Simulation summary

orthorhombic Cd₃SeS₂ [Fdd2, orthorhombic], fluorine on the sulfur site (F_S), site 8a at 0 0 0.63, in the growth that favours it most
functional: r2SCAN+rVV10 with HSE06 band edges
remark: further charges may be stable
defect formation energy of the +1 charge state for EF at the valence band edge: -0.44 eV
defect formation energy of the -1 charge state for EF at the valence band edge: 3.20 eV

tetragonal Ga₂ZnGeN₄ [I4̄2m, tetragonal], germanium vacancy (V_Ge), in equilibrium with the phases into which the crystal would decompose
functional: r2SCAN with HSE06 band edges
remark: further charges may be stable
defect formation energy of the -2 charge state for EF at the valence band edge: 12.15 eV
defect formation energy of the -3 charge state for EF at the valence band edge: 15.14 eV
defect formation energy of the -4 charge state for EF at the valence band edge: 18.54 eV

rhombohedral LuNaS₂ [R3̄m, rhombohedral], antisite sodium on the lutetium sublattice (Na_Lu), in the growth that favours it most
functional: r2SCAN with HSE06 band edges
remark: further charges may be stable
defect formation energy of the 0 charge state for EF at the valence band edge: 2.06 eV
defect formation energy of the -1 charge state for EF at the valence band edge: 2.31 eV
defect formation energy of the -2 charge state for EF at the valence band edge: 3.11 eV

tetrabasic lead sulfate (Pb₅O₈S), oxygen self-interstitial (Oᵢ), in the growth that favours it most
functional: r2SCAN with HSE06 band edges
remark: further charges may be stable
defect formation energy of the +2 charge state for EF at the valence band edge: 0.30 eV
defect formation energy of the +1 charge state for EF at the valence band edge: 1.01 eV
defect formation energy of the 0 charge state for EF at the valence band edge: 1.73 eV
defect formation energy of the -1 charge state for EF at the valence band edge: 3.23 eV
defect formation energy of the -2 charge state for EF at the valence band edge: 4.85 eV